Calculated properties

Calculations on the reaction Cu(hfac)(vtms)* → Cu(CF3C(O)CC(CF3)O)(vtms)* + H* on Al-terminated θ-CuAl2(001) precovered with 5.5 C2H5 per nm² (1.83 nm² cell, hfac: hexafluoroacetylacetonate, vtms: vinyltrimethylsilane, SiC5H12) with optB88-vdW//rev-vdW-DF2 (remark: the same calculation in rev-vdW-DF2 missed its lab check on clean surfaces' barriers; the surface itself rearranges; the layer rearranges into a higher form than its reference, and a lower one may exist; it binds differently on the clean surface) yield an energy of the transition state less that on the clean surface, both relative to the gas of 4.04 eV. Calculations on CH3CH(CH3)OH(ads) → CH3CH(CH3)O(ads) + H(ads) on Ir(111) at a CO precoverage of 7.8 nm⁻² (A = 1.03 nm²) with RPBE//rev-vdW-DF2 (remark: the layer rearranges into a higher form than its reference, and a lower one may exist) yield an energy of the transition state less that on the clean surface, both relative to the gas of 1.05 eV. With rev-vdW-DF2, we obtain for the reaction Co(cyclo[C(CHCH3)CHCHCHCH])(EtCp)* → Co(EtCp)* + cyclo[C(CHCH3)CHCHCHCH]* on Si-terminated CoSi2(111) precovered with 16.1 Si per nm² (A = 1.49 nm²) (remark: this method missed its lab check on clean surfaces' barriers; DFT didn't follow the whole path; the clean surface's cell may differ in width; the clean surface's value is doubtful) an energy of the transition state less that on the clean surface, both relative to the gas of -0.28 eV. With RPBE//rev-vdW-DF2, we obtain for Mo((CH3)3CN)2Cl2* -> Mo(CH3C(CH2)(CH3)N)((CH3)3CN)Cl2* + H* on Mo(110) with 14.3×10¹⁴ Zn cm⁻² preadsorbed (A = 1.75 nm²) (remark: the clean surface was searched harder than the layer) an energy of the transition state less that on the clean surface, both relative to the gas of 4.25 eV. Calculations on the reaction CH3CH2OH* → CH3CHOH* + H* on Rh(111) precovered with 1.9 (MeCp) per nm² (1.57 nm² cell) with r²SCAN+rVV10//rev-vdW-DF2 (remark: the same calculation in rev-vdW-DF2 missed its lab check on clean surfaces' barriers; the slab's lower magnetic state isn't used; it binds differently on the clean surface; the clean surface's cell may differ in width) yield an energy of the transition state less that on the clean surface, both relative to the gas of 0.13 eV. With rev-vdW-DF2, we obtain for the reaction Ru(hfac)2(CO)2* → Ru(CF3C(O)CC(CF3)O)(hfac)(CO)2* + H* on Ru(0001) precovered with 0.6 hfac per nm² (1.59 nm² cell, hfac: hexafluoroacetylacetonate) (remark: this method missed its lab check on clean surfaces' barriers) an energy of the transition state less that on the clean surface, both relative to the gas of -0.23 eV. With rev-vdW-DF2, we obtain for SiH4* dissociation to SiH3* and H* on the Ni/Si-terminated NiSi(111) surface at a preadsorbed PF3 coverage of 2.6 nm⁻² (A = 1.16 nm²) (remark: this method missed its lab check on clean surfaces' barriers; the clean surface's value is doubtful) an energy of the transition state less that on the clean surface, both relative to the gas of 0.04 eV. With r²SCAN+rVV10//rev-vdW-DF2, we obtain for the surface reaction MoBr4(a) → MoBr3(a) + Br(a) on the Si termination of tetragonal MoSi2(112) in the presence of 6.5 preadsorbed Br atoms per nm² (A = 1.24 nm²) (remark: the same calculation in rev-vdW-DF2 missed its lab check on clean surfaces' barriers; the layer has a lower arrangement that the search missed; the saddle has no imaginary mode on a rigid slab; the surface itself rearranges; the layer rearranges into a higher form than its reference, and a lower one may exist; getting through the layer probably has a higher barrier; it binds differently on the clean surface) an energy of the transition state less that on the clean surface, both relative to the gas of 4.46 eV.